r2SCAN+rVV10 gives monolayer GeS in the SnS structure (at +2% strain along the zigzag axis with the other axis held, uniform polarization reversal at fixed lattice, at the transition state) (remark: not checked against measurements) a minimum Ge–S distance for 5-fold coordinated Ge of 2.33 angstrom and a maximum Ge-S distance for Ge with 5 neighbors of 3.41 angstrom.